DFT (r2SCAN) predicts that Y10PN [P2/m] (+2% biaxial strain in the (001) plane) has a maximum first-shell Y–neighbour separation r_max of 3.918 Å and a lattice strain Δd/d0 of the (001) planes of -0.847 %.

DFT (r2SCAN) gives YAlO3 perovskite (at 9 GPa) a maximum first-shell Y–neighbour separation r_max of 2.548 Å and a relative change in volume ΔV/V0 of -3.910 %.

DFT (r2SCAN) predicts that Y2SSe2 [Immm] (-1.5% biaxial strain in the (100) plane) has a maximum first-shell Y–neighbour separation r_max of 2.841 Å and a lattice strain Δd/d0 of the (100) planes of 0.555 %.

DFT (r2SCAN) predicts that YSeO3F [P21/m] (+1.5% uniaxial strain along [100]) has a maximum first-shell Y–neighbour separation r_max of 2.396 Å and a mean transverse strain ε_trans of -0.330 %.

DFT (r2SCAN) predicts that YGaAl3N5 [Imm2] (+1% biaxial strain in the (100) plane) has a maximum first-shell Y–neighbour separation r_max of 2.216 Å and a lattice strain Δd/d0 of the (100) planes of -0.534 %.

hybrid DFT (HSE06) predicts that Y5InN6 [P2/m] (+2.4% biaxial strain in the (010) plane) has a maximum first-shell Y–neighbour separation r_max of 2.512 Å and a lattice strain Δd/d0 of the (010) planes of -1.156 %.